Q: What does r²SCAN with HSE06's shift give for amorphous Ge36Se42S22 (remark: a learned potential made the glass; this method failed a lab check: Tauc gap, between like materials)?
A: The calculated optical band gap E$_{g}$ from the Tauc plot is 1.645 eV.

Task: estimate the r²SCAN+rVV10 result for amorphous Si68H20N12 at 2.412 g/cm³ (remark: a learned potential made the glass).
Answer: phonon heat capacity C$_{v}$(100 K) in the harmonic approximation 0.283 J/g·K, phonon heat capacity C$_{v}$(150 K) in the harmonic approximation 0.453 J/g·K, phonon heat capacity C$_{v}$(200 K) in the harmonic approximation 0.592 J/g·K, phonon heat capacity C$_{v}$(250 K) in the harmonic approximation 0.700 J/g·K, phonon heat capacity C$_{v}$(300 K) in the harmonic approximation 0.783 J/g·K and phonon heat capacity C$_{v}$(400 K) in the harmonic approximation 0.894 J/g·K

Q: What does HSE06 give for Ge on Al's site in amorphous HfAl2O5 (mean over sites) (remark: this method missed its lab check; a learned potential made the glass)?
A: The vertical transition level (0 → +1) relative to the valence band maximum is 1.88 eV, the energy separation from the vertical 0 → +1 level up to the conduction band edge is 3.85 eV, the vertical transition level (0 → -1) relative to the valence band maximum is 5.31 eV, the energy separation from the vertical 0 → -1 level up to the conduction band edge is 0.42 eV, the vertical transition level (-1 → 0) relative to the valence band maximum is 1.32 eV and the energy separation from the vertical -1 → 0 level up to the conduction band edge is 4.41 eV.

Q: What does r²SCAN+rVV10 give for Nb$_{0.33}$Al$_{0.29}$Ti$_{0.2}$Ge$_{0.18}$O$_{2.02}$ glass (remark: a learned potential made the glass; this method failed its lab check; its conductivities tend to be low)?
A: The Allen-Feldman thermal conductivity at 100 K is 0.437 W/m-K, the Allen-Feldman thermal conductivity at 150 K is 0.617 W/m-K, the Allen-Feldman thermal conductivity at 200 K is 0.747 W/m-K, the Allen-Feldman thermal conductivity at 250 K is 0.842 W/m-K, the Allen-Feldman thermal conductivity at 400 K is 1.00 W/m-K and the Allen-Feldman thermal conductivity at 500 K is 1.06 W/m-K.